Calculated properties

formula	system	method	remark	reaction ZPE change, ΔZPE_rxn (product minus separated reactants) [eV]
Ge(111) capped by a monolayer of H, one on each topmost Ge	etch step (*Ge)3GeBr + Br2(g) → (*Ge)2GeBr2 + *GeBr (Br2 breaking the Ge-Ge back bond), 1.25 nm² slab cell	r²SCAN+rVV10	a ligand bridges two atoms, which the equation doesn't show; other bonds change too	0.01